First-principles data

When the (100) surface of YSc2N3 in Pmmn (9.7 Å film) is calculated with DFT-HSE06, the computed lowest direct bandgap is 1.573 eV.